DFT results

1. Mo(110), with half a layer of O in threefold hollows (2×1), Hf atom (in Cl3Hf; bonded to 3 Cl, and to 2 O and Mo of the surface) of the adsorbed product of the step HfCl4 → HfCl3* + Cl*, coverage 0.89 per nm²: PBEsol ΔSCF on r2SCAN+rVV10 geometries (remark: not checked against measurements; the product may have lower forms; less sure for a transition metal in a compound) hafnium 4f7/2 core-electron binding energy shift (ΔCEBE) from Hf bonded to 4 Cl in gaseous HfCl4, after addition of the work function of the surface without adsorbate -2.73 eV
2. hydroxyl-covered monoclinic HfO2(-111) with OH densities of 2.3 nm⁻² (terminal) and 2.3 nm⁻² (bridging), surface Hf atom (bonded to 6 O, and to O of the adsorbate; 1.8 Å below the adsorbate-free surface's top heavy atom; one of 2 alike) beside reacted CO2 (turned into CHO3 (with OH from the slab, on Hf)), coverage 0.76 per nm²: PBEsol ΔSCF on r2SCAN+rVV10 geometries (remark: its lab check passed, but had no case like this; other products may be lower; less sure for a transition metal in a compound) Hf 4f7/2 binding energy shift relative to the substrate peak 0.11 eV
3. dehydrated a-SiO2 surface carrying free OH groups (1.4 per nm²) alongside strained, exposed Si atoms, Hf atom (in HfI4; bonded to 4 I, and to O of the surface) of reacted HfI4 (inserted into a surface Si-O bond), coverage 0.69 per nm²: r2SCAN ΔSCF on r2SCAN+rVV10 geometries (remark: not checked against measurements; one small patch, and a learned potential made the glass; the surface is metastable, as it has a lower form; other products may be lower; less sure for a transition metal in a compound) Hf 4f7/2 chemical shift referenced to the hafnium atom bonded to 4 I in the free HfI4 molecule -0.58 eV, Hf 4f7/2 initial-state shift vs. Hf bound to 4 I in HfI4(g) -0.18 eV, final-state effect on the Hf 4f7/2 core-electron binding energy shift from Hf bonded to 4 I in gaseous HfI4 -0.40 eV
4. β-Si3N4(0001) with 6.0 NH2 and 6.0 NH per nm², Hf atom (in C2H10HfN3; bonded to 3 N, and to 3 N of the surface) of the adsorbed product of the step N-Hf(NH2)(NMe2)2* + NH3 → N-Hf(NH2)2(NMe2)* + HNMe2 (earlier: Hf(NMe2)4 binds at N-H and loses NMe2 as HNMe2, then NH3 replaces the grafted group's NMe2 with NH2, releasing HNMe2), coverage 0.67 per nm²: PBEsol ΔSCF on r2SCAN+rVV10 geometries (remark: not checked against measurements; the product may have lower forms; less sure for a transition metal in a compound) BE(Hf 4f7/2) − BE(Hf 4f7/2, Hf bonded to 4 N in gaseous Hf(NMe2)4) -1.03 eV
5. Si(100)-(2×1), with one Cl on each dimer atom, Hf atom (in HfI3; bonded to 3 I, and to Cl of the surface) of reacted HfI4 (split into ClHfI3 (with Cl from the slab, with no bond to the surface) and I (on Si)), coverage 0.85 per nm²: PBEsol ΔSCF on r2SCAN+rVV10 geometries (remark: not checked against measurements; other products may be lower; less sure for a transition metal in a compound) Hf 4f7/2 chemical shift referenced to the hafnium atom bonded to 4 I in the free HfI4 molecule -0.78 eV
6. OH-terminated amorphous Al2O3 (7.2 OH nm⁻²), Hf atom (bonded to 4 I, and to 3 O of the surface) of intact adsorbed HfI4, coverage 0.90 per nm²: HSE06 ΔSCF on r2SCAN+rVV10 geometries (remark: not checked against measurements; one small patch, and a learned potential made the glass; the surface is metastable, as it has a lower form; a bond of the surface opens; less sure for a transition metal in a compound) Hf 4f7/2 chemical shift referenced to the hafnium atom bonded to 4 I in the free HfI4 molecule -1.49 eV
7. Si0.5Ge0.5(100)-(2×1), with one H on each dimer atom, Hf atom (bonded to H and 4 Br) of intact adsorbed HfBr4, coverage 0.82 per nm²: PBEsol ΔSCF on r2SCAN+rVV10 geometries (remark: not checked against measurements; one random arrangement of the alloy; less sure, as electrons probably drifted into a level that the hole pulls down; less sure for a transition metal in a compound) Hf 4f7/2 chemical shift referenced to the hafnium atom bonded to 4 Br in the free HfBr4 molecule -1.80 eV
8. hydroxylated hexagonal La2O3(0001), with 10.0 OH per nm², Hf atom (in C6H16HfN2; bonded to 2 N, and to 3 O of the surface) of the adsorbed product of the step O-H* + O-Hf(NEtMe)3* → (O)2Hf(NEtMe)2* + HNEtMe (earlier: Hf(NEtMe)4 binds at O-H and loses NEtMe as HNEtMe), coverage 0.83 per nm²: PBEsol ΔSCF on r2SCAN+rVV10 geometries (remark: not checked against measurements; one of several forms of this termination; the surface is metastable, as it has a lower form; the product may have lower forms; a little less sure, as it converged slowly; less sure for a transition metal in a compound) Hf 4f7/2 core-level shift with respect to Hf bound to 4 N in gas-phase TEMAH -1.66 eV
9. bare Ru(0001), Hf atom (bonded to 12 C) of intact adsorbed HfCp2Me2, coverage 0.99 per nm²: PBEsol ΔSCF on r2SCAN+rVV10 geometries (remark: not checked against measurements; at best metastable, as a reacted form is lower; a charge-transfer final state, so the main line may lie higher; less sure for a transition metal in a compound) core-level Hf 4f7/2 binding-energy shift (relative to Hf bonded to 12 C in gaseous HfCp2Me2, after adding the adsorbate-free surface's work function) -0.05 eV